First-principles data

Compound & Space group & Method & Electron phonon coupling lambda & Three lowest branches share of lambda [%] & Superconducting temperature [K] & Superconducting temperature anisotropic [K] & Sommerfeld coefficient with phonon enhancement [mJ/(K² mol of formula units)] & States of both spins at Fermi level [per eV per atom] \\
\hline
Sc3Cu4Ge4 & Immm & r2SCAN & 0.17 & 21 & 0.00 & 0.00 & 5.9 & 0.19 \\